Task: estimate the Boltzmann equation in r2SCAN result for Ga4SnSb2Se (I-42m).
Answer: Wigner coherence term as a fraction of the total lattice thermal conductivity at 300 K (r2SCAN, Boltzmann transport) 0.92 %, highest-to-lowest directional ratio of lattice thermal conductivity κ$_{l}$ at 300 K obtained by solving the BTE with r2SCAN force constants 1.19, smallest eigenvalue of the κ$_{L}$ tensor at 300 K (r2SCAN-BTE) 8.70 W/m-K, r2SCAN Boltzmann-equation mean phonon linewidth relative to frequency at 300 K 0.77 %, average lattice thermal conductivity at 300 K from the Boltzmann transport equation with r2SCAN 9.80 W/m-K and average lattice thermal conductivity at 300 K for a grain size of 20 nm (r2SCAN) 2.32 W/m-K

Task: estimate the Boltzmann equation in r2SCAN result for MgPtAu2O4 (P2/m).
Answer: Wigner coherence term as a fraction of the total lattice thermal conductivity at 300 K (r2SCAN, Boltzmann transport) 0.36 %, highest-to-lowest directional ratio of lattice thermal conductivity κ$_{l}$ at 300 K obtained by solving the BTE with r2SCAN force constants 2.52, smallest eigenvalue of the κ$_{L}$ tensor at 300 K (r2SCAN-BTE) 12.94 W/m-K, r2SCAN Boltzmann-equation mean phonon linewidth relative to frequency at 300 K 0.69 %, average lattice thermal conductivity at 300 K from the Boltzmann transport equation with r2SCAN 25.82 W/m-K and average lattice thermal conductivity at 300 K for a grain size of 20 nm (r2SCAN) 6.57 W/m-K